Simulation summary

Formula	Symmetry	Case	Functional	Remark	Defect formation energy [eV]
Ba2TiTaO6	Fm-3m	neutral Ta-on-Ti antisite, 40-atom cell, from the pure elements	hybrid DFT (HSE06)	doubtful: it includes the strain energy of another functional's geometry	1.7